Simulation summary

Q: What does r2SCAN+rVV10 give for XeF₂ on the clean rutile SnO₂(110) surface (adsorbed as the whole molecule, 0.78 per square nanometre) (remark: at best metastable, as a reacted form is lower in r2SCAN+rVV10)?
A: The shortest interfacial F-Sn bond, adsorbate F to substrate Sn is 2.14 Å and the largest change in Xe-F bond length on adsorption is 0.153 Å.